Simulation summary

Within ωB97X-D3(BJ), gaseous Au(PH3)⁻ (singlet, anion of: (phosphine)gold) is found to have a R_Au–P of 3.058 Å.